Calculated properties

Formula	Symmetry	System	Method	Remark	Transition level (0/-2) above Ev [eV]	Rate of change with pressure of ET − EV for the (0/-2) level [meV/GPa]	d(EC − ET)/dp, 0/-2 level [meV/GPa]
hexagonal lanthana	P-3m1	nitrogen–hydrogen defect pair (N_{O}–H_{i}), lowest-energy structure taken separately for each charge	HSE06	the pair may not be bound; not checked against measurements	4.10	8	-3